Crystal; Space group; Case; Theory; ΔV/V0 [%]
Fe3Ni5; P4/mmm; at 6 GPa; DFT (r2SCAN); -2.735